Calculated properties

Ag<sub>7</sub>MgZn<sub>4</sub> [P-1]
functional: DFT (r2SCAN)
volume per atom: 16 Å^3/atom

AgO<sub>6</sub>Se<sub>2</sub>Tl [C2/c]
functional: DFT (r2SCAN)
volume per atom: 15 Å^3/atom

TlCu2PdBr8 [P2/m]
functional: r2SCAN+rVV10
volume per atom: 27 Å^3/atom

Ca<sub>5</sub>Pd<sub>2</sub>Sn [I4/mcm]
functional: DFT (r2SCAN)
volume per atom: 28 Å^3/atom

PbRb<sub>2</sub>SSe [P2<sub>1</sub>/m]
functional: r2SCAN+rVV10
volume per atom: 39 Å^3/atom

FeTa4Te4 [Pbam]
functional: r2SCAN+rVV10
volume per atom: 26 Å^3/atom

HfNF [R-3m]
functional: DFT (r2SCAN)
volume per atom: 12 Å^3/atom

Ac<sub>4</sub>CdMg<sub>3</sub> [P4/mmm]
functional: DFT (r2SCAN)
volume per atom: 35 Å^3/atom

AuCsIRb [R3m]
functional: r2SCAN+rVV10
volume per atom: 47 Å^3/atom

As<sub>2</sub>LaNi [I-4m2]
functional: DFT (r2SCAN)
volume per atom: 21 Å^3/atom

CrFeRh<sub>2</sub> [I-4m2]
functional: DFT (r2SCAN)
volume per atom: 13 Å^3/atom

BeGaO<sub>4</sub>V [Cmcm]
functional: r2SCAN+U
volume per atom: 9 Å^3/atom

CuPd<sub>8</sub>Sb<sub>2</sub> [Immm]
functional: DFT (r2SCAN)
volume per atom: 16 Å^3/atom

BGe<sub>2</sub>Pt<sub>8</sub> [C2/m]
functional: DFT (r2SCAN)
volume per atom: 15 Å^3/atom

TlPbVBr6 [P312]
functional: r2SCAN+U+rVV10
volume per atom: 34 Å^3/atom

Fe<sub>3</sub>Pt<sub>4</sub>Rh [Pmma]
functional: DFT (r2SCAN)
volume per atom: 14 Å^3/atom

Ba<sub>2</sub>Se<sub>5</sub>SnTe [Cmc2<sub>1</sub>]
functional: r2SCAN+rVV10
volume per atom: 31 Å^3/atom

Ag6RhCl12 [R-3]
functional: r2SCAN+rVV10
volume per atom: 22 Å^3/atom

Ag<sub>4</sub>CuMg<sub>3</sub> [I4/mmm]
functional: DFT (r2SCAN)
volume per atom: 17 Å^3/atom

F<sub>4</sub>LiMo [P2<sub>1</sub>/c]
functional: r2SCAN+U
volume per atom: 12 Å^3/atom

Cu<sub>4</sub>Zn<sub>5</sub>Zr [P4/mmm]
functional: DFT (r2SCAN)
volume per atom: 14 Å^3/atom

Hf<sub>3</sub>MnRu<sub>2</sub> [P4/mmm]
functional: DFT (r2SCAN)
volume per atom: 17 Å^3/atom

Br<sub>12</sub>OsSrY<sub>6</sub> [R-3]
functional: r2SCAN+rVV10
volume per atom: 32 Å^3/atom

Am4Pd3Cu [Pmm2]
functional: DFT (r2SCAN)
volume per atom: 24 Å^3/atom